DFT results

Q: What does DFT (PBEsol) give for MgSc₄PtCu₂ [R-3m]?
A: The elastic constant C33 is 149.9 GPa, the elastic constant C44 is 29.31 GPa, the Poisson's ratio (Hill average) is 0.325, the longitudinal speed of sound in a polycrystal is 4.736 km/s, the transverse speed of sound in a polycrystal is 2.411 km/s and the elastic Debye temperature is 306.7 K.